DFT results

HSE06+D3(BJ) predicts that HfVSn2S8 in P3m1 (spins ferromagnetic) has a largest spin moment on one atom of 1.145 μB.
HSE06 predicts that monoclinic Cu<sub>2</sub>InLaCa<sub>2</sub>Se<sub>6</sub> in Pm, no. 6 has a volume of 24.7 Å³/atom.